First-principles data

compound & system & functional & Seebeck coefficient (1e+18 cm⁻³ doping, 900 K) [μV/K] & Seebeck coefficient (1e+19 cm⁻³ doping, 900 K) [μV/K] & Seebeck coefficient (1e+20 cm⁻³ doping, 900 K) [μV/K] \\
\hline
wadeite-type K$_{2}$Si$_{4}$O$_{9}$ & electron transport & r2SCAN + SOC & -538 & -342 & -160 \\